- Ba3ZrSn2O9 in P4/mmm, (001) in-plane biaxial strain of -1.2%: PBE0@PBE computed direct gap E_g,dir 3.966 eV